crystal, space group, system, method, remark, result
amorphous In-Ga-Zn-O (In:Ga:Zn = 3:2:1), -, "Ga atom (bonded to 4 O; 3.23 Å from the defect) at interstitial H (charge -1; as H on metal; nearest metals Ga at 1.6 Å, Zn at 1.8 Å, Ga at 2.9 Å, Ga at 3.2 Å and In at 3.4 Å)", r2SCAN meta-GGA, "not checked against measurements; a learned potential made the glass; usually not the lowest form at this charge; without the cell's charged background, about 0.2 eV higher per unit of positive charge; with the core hole its sign may differ", "initial-state Ga 1s core-level binding energy shift relative to the Ga average in the defect-free film -0.01 eV; Ga 1s binding energy shift in the initial-state approximation, relative to the same atom without the defect -0.03 eV"
rutile SnO₂, No. 136, "Au incorporated on the Sn sublattice, charge 0, spin 1/2, about C2h symmetry, nucleus: O with 2 Sn at 2.01 to 2.02 Å and 1 Au at 2.20 Å, 2.2 Å from the atom with the most spin, mean of 2 alike", PBEsol on HSE06 geometries, -, isotropic hyperfine interaction with the oxygen-17 nucleus -87.9 MHz; electron–nuclear dipolar coupling constant T for ¹⁷O (A∥ = A_iso + 2T) -32.0 MHz; e²qQ/h for ¹⁷O 7.68 MHz; net unpaired spin inside the atomic Voronoi polyhedron 0.208 electrons